{"formula": "InGaZnO4 in a low-density amorphous state at 4.75 g/cm³", "case": "O atom (bonded to 1 In, 1 Ga and 1 Zn; 3.22 Å from the defect) at an O vacancy holding two H (charge 0; as two H on metals; the missing O was bonded to 2 In and 1 Ga; nearest metals Ga at 1.7 Å, In at 2.0 Å, In at 2.4 Å, Ga at 3.3 Å and Zn at 3.8 Å)", "xc": "r²SCAN", "remark": "not checked against measurements; a learned potential made the glass; with the core hole its sign may differ", "initial-state O 1s core-level binding energy shift relative to the O average in the defect-free film [eV]": 0.43, "initial-state O 1s core-level binding energy shift relative to the same atom in the defect-free structure [eV]": 0.19}
{"formula": "a-SiO2 surface, OH coverage 4.1 nm⁻²", "case": "reaction O-H* + O-SiHCl2* → (O)2SiHCl* + HCl (later ligand exchange; following O-H* + SiHCl3 → O-SiHCl2* + HCl; the grafted Si is bonded to one O of the surface), surface cell area 1.45 nm²", "xc": "r²SCAN+rVV10", "remark": "one patch of a glass that a learned potential made", "zero-point energy difference between transition state and initial state [eV]": -0.01, "zero-point vibrational energy (ZPVE) correction to the reaction energy for forming the separated products [eV]": -0.12}